We ran DFT (LDA) on manganese ruthenium gold antimonide (Mn2RuAuSb2) [P-4m2] (uniaxially strained by +1% along [110]) and found that its net magnetic moment is 1.17 μB per atom. We ran DFT-HSE06 on PtNi2CuCo4 [P4mm] (remark: doubtful: the cell isn't fully relaxed) and found that its net magnetic moment is 1.27 μB per atom.